Computed values

crystal	space group	case	functional	result	measured
Cs2AgTaTe4	Fddd	-	DFT-r2SCAN	energy of formation -0.83 eV/atom	-
Lu2MoO6	C2/c	-	DFT-r2SCAN	shear modulus 58 GPa; Young's modulus 152 GPa	-
Na4In2Te3	R-3m	-	DFT-HSE06	calculated band gap 1.54 eV	-
MgZnO2	Pmc21	-	DD-r2SCANH with spin-orbit coupling	excess of the least direct gap over the band gap by DD-r2SCANH 0.00 eV	-
O'-form phosphoric anhydride	-	-	DFT-r2SCAN	bulk modulus 45 GPa	P2O5 (amorphous): bulk modulus = 24.8 GPa (293 K)
TaNb38O40	P1	(1-11) surface	DFT-r2SCAN	surface energy 1.93 J/m2	-
CuAlGe2P4	Pc	-	DFT-r2SCAN	shear modulus 57 GPa; Young's modulus 142 GPa	-
Ir4Si	Cmmm	-	DFT-r2SCAN	energy of formation -0.13 eV/atom	-
Ca2Pd9Hg	P4/mmm	H at an interstitial site	DFT-r2SCAN	binding energy of one added H atom 0.58 eV; volume that one added H atom takes up 2.1 Å³; change of the cell's net moment with one H atom added 0.00 μB	-
Fe5Al8	I4/m	-	DFT-r2SCAN	volume 13.3 Å³/atom	-
Cd3ZnO4	Pmn21	(001) surface	r2SCAN+rVV10	surface energy 0.97 J/m2	-
schmitterite (uranyl tellurite)	Pbcm	-	DFT-HSE06	calculated band gap 3.86 eV	-
Sn2GeS3	Pmn21	-	r2SCAN+rVV10	energy of formation -0.44 eV/atom	-
SrLa3Al4O12	P4/mmm	-	DFT-r2SCAN	net moment 0.00 μB/atom	-
Cr3Te4	I-43m	-	DFT-r2SCAN	calculated band gap 0.00 eV	-
BaLaH2OF	P4/nmm	-	DFT-HSE06	calculated least direct gap 3.81 eV; calculated band gap with spin-orbit coupling 3.45 eV	-